DFT results

According to ωB97M(2) with measured sublimation enthalpies, the reaction RuCp2(g) + 6 O3(g) → Ru(s) + 8 CO2(g) + 2 CO(g) + 5 H2(g) (remark: the same calculation in ωB97M-V missed its lab check) has a reaction enthalpy at 298 K of -47.32 eV. At the ωB97M-V with measured sublimation enthalpies level, the reaction Mo((CH3)3CN)2Cl2(g) + 2 AlH3(N(CH3)3)(g) → Mo(s) + 2 AlCl(g) + 3/2 CH3C(CH2)CH3(g) + 2 N(CH3)3(g) + 2 HCN(g) + 5 H2(g) (remark: this method missed its lab check) shows a reaction enthalpy at 298 K of 4.67 eV. According to CCSD(T) with measured sublimation enthalpies, the reaction Ir(EtCp)(chd)(g) + 13 HCOOH(g) → Ir(s) + 26 CO(g) + 43/2 H2(g) (chd: 1,3-cyclohexadiene) has a reaction enthalpy at 298 K of 18.72 eV.